DFT results

At the r²SCAN+rVV10 shifted to the HSE06 gap level, SbAtBr2 (C2/m, #12) shows a RI at 589 nm (vibration direction 35° from a) of 2.68, a refractive index nb at 589 nm of 3.29 and an index of refraction at 589 nm for light polarized 50° from the c-axis of 3.31.
According to r²SCAN shifted to the HSE06 gap, RhPbCsF6 (Imma, #74) has a n (E ∥ a, λ = 589 nm) of 1.75, a refractive index nb at 589 nm of 1.70 and a refractive index for 589 nm light polarised parallel to the c-axis of 1.69.
According to r²SCAN shifted to the HSE06 gap + spin-orbit coupling, URb2O2Cl4 (C2/m, #12) has an index of refraction at 589 nm for light polarized 42° from the c-axis of 1.73, a RI at 589 nm (vibration direction 31° from a) of 1.75 and a refractive index nb at 589 nm of 1.77.
According to r²SCAN+U shifted to the HSE06 gap, CrBa2F6 (P21/c, #14) has a RI at 589 nm (vibration direction 29° from a) of 1.50, a refractive index nb at 589 nm of 1.53 and an index of refraction at 589 nm for light polarized 60° from the c-axis of 1.53.
At the r²SCAN shifted to the HSE06 gap + spin-orbit coupling level, HfH2Po (R3m) shows a n⊥c (λ = 589 nm) of 3.15 and a refractive index for 589 nm light polarised parallel to the c-axis of 4.14.
At the r²SCAN+rVV10 shifted to the HSE06 gap level, C13H15Cl2NO3Ru (P-1, #2) shows an index of refraction at 36° to the b-axis for a wavelength of 589 nm of 1.76, a RI at 589 nm (vibration direction 34° from a) of 1.86 and an index of refraction at 589 nm for light polarized 37° from the c-axis of 1.93.
At the r²SCAN shifted to the HSE06 gap level, NpAc3K3O8 (R-3m, #166) shows a n⊥c (λ = 589 nm) of 1.86 and a refractive index for 589 nm light polarised parallel to the c-axis of 1.75.
According to r²SCAN+rVV10 shifted to the HSE06 gap, Pb2AcPaS6 (R3) has a n⊥c (λ = 589 nm) of 2.78 and a refractive index for 589 nm light polarised parallel to the c-axis of 2.70.
According to r²SCAN shifted to the HSE06 gap, CaCu2O4 (Pbcm) has a n (E ∥ a, λ = 589 nm) of 2.29, a refractive index nb at 589 nm of 3.19 and a refractive index for 589 nm light polarised parallel to the c-axis of 3.42.
At the r²SCAN+rVV10 shifted to the HSE06 gap level, Ag2HfCl6 (P-31m) shows a n⊥c (λ = 589 nm) of 1.96 and a refractive index for 589 nm light polarised parallel to the c-axis of 1.90.
At the r²SCAN+rVV10 shifted to the HSE06 gap level, YCeLi2Te4 (P2/m, #10) shows a n(589 nm) for E ⊥ bc of 2.78, a refractive index nb at 589 nm of 2.92 and a refractive index for 589 nm light polarised parallel to the c-axis of 2.92.
At the r²SCAN shifted to the HSE06 gap level, IrScF6 (R-3, #148) shows a n⊥c (λ = 589 nm) of 1.64 and a refractive index for 589 nm light polarised parallel to the c-axis of 1.66.
At the r²SCAN+rVV10 shifted to the HSE06 gap level, C10H11Cl4GaN2 (Cmc21, #36) shows a n (E ∥ a, λ = 589 nm) of 1.84, a refractive index nb at 589 nm of 1.59 and a refractive index for 589 nm light polarised parallel to the c-axis of 1.82.
According to r²SCAN+rVV10 shifted to the HSE06 gap, NpCuBr6 (C2, #5) has an index of refraction at 38° to the b-axis for a wavelength of 589 nm of 2.18, an index of refraction at 589 nm for light polarized 43° from the c-axis of 2.29 and a RI at 589 nm (vibration direction 39° from a) of 2.41.
At the r²SCAN+U+rVV10 shifted to the HSE06 gap level, Na2CrBr4 (C2/m) shows a RI at 589 nm (vibration direction 36° from a) of 1.72, a refractive index nb at 589 nm of 1.78 and an index of refraction at 589 nm for light polarized 36° from the c-axis of 1.80.
According to r²SCAN shifted to the HSE06 gap, OsBaF6 (R-3, #148) has a n⊥c (λ = 589 nm) of 1.71 and a refractive index for 589 nm light polarised parallel to the c-axis of 1.74.
According to r²SCAN shifted to the HSE06 gap, CuGdOS (P4/nmm, #129) has a n⊥c (λ = 589 nm) of 2.71 and a refractive index for 589 nm light polarised parallel to the c-axis of 2.58.
According to r²SCAN+rVV10 shifted to the HSE06 gap, C15H17N3O3S (P-1, #2) has an index of refraction at 36° to the b-axis for a wavelength of 589 nm of 1.56, an index of refraction at 589 nm for light polarized 34° from the c-axis of 1.91 and a RI at 589 nm (vibration direction 28° from a) of 2.79.
According to r²SCAN shifted to the HSE06 gap, ZnNdPO (R-3m, #166) has a n⊥c (λ = 589 nm) of 3.03 and a refractive index for 589 nm light polarised parallel to the c-axis of 2.99.
As measured, TiS2 (P-3m1) has a refractive index of 3.7 and a refractive index of 3.79 (at 589 nm, only one index listed). According to r²SCAN+rVV10 shifted to the HSE06 gap, titanium(IV) sulfide (TiS2) (R-3m, #166) has a n⊥c (λ = 589 nm) of 4.21 and a refractive index for 589 nm light polarised parallel to the c-axis of 3.09.
At the r²SCAN+rVV10 shifted to the HSE06 gap level, Rb2K2ZnSb2 (R-3m) shows a n⊥c (λ = 589 nm) of 2.58 and a refractive index for 589 nm light polarised parallel to the c-axis of 3.60.
At the r²SCAN+rVV10 shifted to the HSE06 gap level, MoSeS (P-3m1) shows a n⊥c (λ = 589 nm) of 4.93 and a refractive index for 589 nm light polarised parallel to the c-axis of 3.29.
At the r²SCAN shifted to the HSE06 gap level, InCdLiO3 (P21/m, #11) shows an index of refraction at 589 nm for light polarized 22° from the c-axis of 2.07, a refractive index nb at 589 nm of 2.08 and a RI at 589 nm (vibration direction 26° from a) of 2.10.
According to r²SCAN+rVV10 shifted to the HSE06 gap, C2H6AuO2PS2 (P-1, #2) has a refractive index at 589 nm for light polarized almost perpendicular to the bc plane of 1.91, an index of refraction at 18° to the b-axis for a wavelength of 589 nm of 1.98 and an index of refraction at 589 nm for light polarized 5° from the c-axis of 2.26.